Q: What does PET-OMAD-S+D3(BJ) (machine-learned potential) give for Ca substituting for Sb (3-fold site) in stibnite antimony(III) sulfide in Pnma (1/16 substitution)?
A: The ΔE_sub is -3.61 eV.

Task: estimate the r²SCAN result for Gd substituting for Ti (6-fold site) in titanium monoxide (TiO) in P-62m (1/18 substitution) (remark: doubtful: it includes the strain energy of another functional's geometry).
Answer: ΔE_sub 0.78 eV

Q: What does PBEsol give for Si substituting for C (next to 6 Cr) in TaCrGaC in P-3m1 (1 in 8)?
A: The ΔE_sub is 1.87 eV.

Task: estimate the r²SCAN result for Sb substituting for Se in Se2Te4W3 in P-6m2 (1/8 substitution) (remark: doubtful: it includes the strain energy of another functional's geometry).
Answer: ΔE_sub 1.91 eV

Q: What does r2SCAN+rVV10 give for Co substituting for Cu (next to 8 Al and 2 Ru) in Al8Cu2IrRu in P422 (1/8 substitution)?
A: The ΔE_sub is -0.37 eV.

Task: estimate the PBEsol result for Mn substituting for Co (site 2 of 2) in MoCo6Al in P-6m2 (1 in 18).
Answer: ΔE_sub 0.07 eV

Q: What does PBEsol give for Cd substituting for Sr in tetragonal perovskite strontium hafnate (1/8 substitution) (remark: doubtful: the cell's symmetry or starting geometry may have kept it from a lower structure)?
A: The ΔE_sub is 4.85 eV.

Task: estimate the HSE06 result for S substituting for Se (next to 1 In and 2 Sb) in Ba2InSbSe5 in P2_1 (1/20 substitution) (remark: doubtful: it includes the strain energy of another functional's geometry).
Answer: ΔE_sub -0.19 eV

Task: estimate the rVV10 result for Mo substituting for Zr in 1T-zirconium ditelluride in P-3m1 (1/9 substitution) (remark: doubtful).
Answer: ΔE_sub 2.84 eV

Task: estimate the PET-OMat-S (machine-learned potential) result for Al substituting for Se (site 2 of 2) in SeO2 in Pmc21 (1 in 8) (remark: doubtful: it includes the strain energy of another functional's geometry).
Answer: ΔE_sub -3.59 eV

Task: estimate the r2SCAN+D3(BJ)-ATM result for Po substituting for S in Mg2OS in Pmmn (1/8 substitution).
Answer: ΔE_sub 3.27 eV

Task: estimate the HSE06 result for Ta substituting for Zr (13-fold site) in Bi2RuZr6 in P31m (1/18 substitution) (remark: doubtful: the cell isn't fully relaxed).
Answer: ΔE_sub 1.40 eV

Task: estimate the r²SCAN result for Ga substituting for Al in AlPb2Zr5 in C2/c (1/4 substitution).
Answer: ΔE_sub -0.34 eV

Task: estimate the r2SCAN+rVV10+SOC result for Al substituting for Ge (site 2 of 2) in GeSnTe2 in Pm (1/8 substitution) (remark: doubtful: it includes the strain energy of another functional's geometry).
Answer: ΔE_sub -0.22 eV

Task: estimate the r2SCAN+D4+SOC result for Bi substituting for Sb in RbKNaSb in P-3m1 (1 in 8).
Answer: ΔE_sub 0.26 eV

Task: estimate the r2SCAN+rVV10 result for Cl substituting for I (site 1 of 2) in Ba4PbSeI2 in P2/m (1 in 8).
Answer: ΔE_sub -0.42 eV

Q: What does SCAN+rVV10 give for Si substituting for As (site 3 of 3) in Al7N2As5 in Cm (1 in 10) (remark: doubtful: it includes the strain energy of another functional's geometry)?
A: The ΔE_sub is 1.97 eV.

Task: estimate the PBEsol result for Ru substituting for Si in cubic calcium metasilicate perovskite (1/7 substitution).
Answer: ΔE_sub 6.73 eV

Task: estimate the OFR2 result for Ga substituting for Sn in kesterite Cu2ZnSnSe4 in I-4 (1 in 4) (remark: doubtful: it includes the strain energy of another functional's geometry).
Answer: ΔE_sub -0.62 eV

Q: What does HSE06 give for Ag substituting for Pb (site 2 of 3) in CdPb6Te7 in I4/mmm (1/12 substitution) (remark: doubtful: it includes the strain energy of another functional's geometry)?
A: The ΔE_sub is 1.49 eV.

Task: estimate the r²SCAN result for Bi substituting for Pt in Cl2PtTe in P2_1/m (1/8 substitution) (remark: doubtful: it includes the strain energy of another functional's geometry).
Answer: ΔE_sub 0.40 eV

Task: estimate the HSE06 result for S substituting for Se (site 2 of 8) in Se8V9 in P1 (1/16 substitution).
Answer: ΔE_sub -0.63 eV

Task: estimate the SevenNet-0 (machine-learned potential) result for Cl substituting for Se (site 4 of 4) in TaW3S4Se4 in Cm (1 in 8) (remark: doubtful: it includes the strain energy of another functional's geometry).
Answer: ΔE_sub -0.45 eV

Task: estimate the PET-OMat-S (machine-learned potential) result for Cu substituting for Pt (12-fold site) in Bi2CaP2Pt7 in I4/mmm (1/14 substitution).
Answer: ΔE_sub 0.75 eV

Q: What does SCAN+rVV10 give for Na substituting for vanadium in L12 Ir3V (1/8 substitution) (remark: doubtful: it includes the strain energy of another functional's geometry)?
A: The ΔE_sub is 3.76 eV.

Q: What does TM give for Ga substituting for Si in Ca3Pt4Si2 in C2/m (1/6 substitution) (remark: doubtful: it includes the strain energy of another functional's geometry)?
A: The ΔE_sub is 0.40 eV.

Q: What does HSE06 give for C substituting for N in NNi2W3 in P4_132 (1/4 substitution)?
A: The ΔE_sub is 0.81 eV.

Q: What does r2SCAN+D3(BJ)-ATM give for Ge substituting for Si in orthorhombic copper zinc silicon sulfide (1/4 substitution)?
A: The ΔE_sub is 0.98 eV.

Task: estimate the r²SCAN result for Sc substituting for Nb in C2Nb2Ta in R-3m (1/14 substitution).
Answer: ΔE_sub -0.31 eV

Task: estimate the optPBE-vdW result for Pt substituting for Ni in ilmenite-type nickel titanium oxide (1/8 substitution) (remark: not the ground state; doubtful: it includes the strain energy of another functional's geometry).
Answer: ΔE_sub 2.89 eV

Task: estimate the PBEsol result for Zn substituting for In (next to 2 In and 10 Sr) in In3O2Sr7 in P2/m (1/6 substitution).
Answer: ΔE_sub 1.08 eV

Task: estimate the r2SCAN+SOC result for Mg substituting for Al (site 1 of 3) in GaAl3Sb4 in Cc (1 in 12) (remark: doubtful: it includes the strain energy of another functional's geometry).
Answer: ΔE_sub 0.34 eV